Calculated properties

crystal & space group & method & remark & magnetic moment per atom [μ_B/atom] \\
\hline
ScKO2 & R-3m & DFT-r2SCAN & - & 0.00 \\
dittmarite-type KMgPO4·H2O & - & r²SCAN+rVV10 & - & 0.00 \\
Pt4Th2P3 & I-4m2 & DFT-r2SCAN & - & 0.00 \\
PtV2N & P6_3/mmc & DFT-r2SCAN & the magnetic order is undecided & 0.00 \\
Pd2Se & Pnma & DFT-r2SCAN & - & 0.00 \\
MnP-type CoP & - & DFT-r2SCAN & - & 0.14 \\
PbCaSe2 & P4/mmm & r²SCAN+rVV10 & - & 0.00 \\
Al3FeSc3Ge2 & P-62m & DFT-r2SCAN & - & 0.00 \\
Al4BaO7 & C2/c & DFT-r2SCAN & - & 0.00 \\
NiLaLi & Pnma & DFT-r2SCAN & - & 0.00 \\
Ca4YO(BO3)3 & Cm & DFT-r2SCAN & - & 0.00 \\
LaThH4 & P4/mmm & DFT-r2SCAN & - & 0.00 \\
Bi2Ba2O5 & P2_1/c & DFT-r2SCAN & - & 0.00 \\
CoZr2P & P2_1/m & DFT-r2SCAN & - & 0.00 \\
BeK2S2 & Ibam & r²SCAN+rVV10 & - & 0.00 \\
Pr2PbGe2S8 & Cc & DFT-r2SCAN & 4f moments left out & 0.00 \\
CdPdSeO6 & P-31c & r²SCAN+rVV10 & - & 0.00 \\
Cs2Ca3Br8 & C2/m & r²SCAN+rVV10 & - & 0.00 \\
Nb2Cu3O8 & P-1 & DFT-r2SCAN & - & 0.00 \\
Sr2BeN2 & C2/m & DFT-r2SCAN & - & 0.00 \\
BeZnGe2N4 & Pmn2_1 & DFT-r2SCAN & - & 0.00 \\
antifluorite Rb2Te & - & DFT-r2SCAN & - & 0.00 \\
Mg2GeSiN4 & I-42m & DFT-r2SCAN & - & 0.00 \\
MoBaF7 & P2_1/c & r²SCAN+U & the magnetic order is undecided & 0.11 \\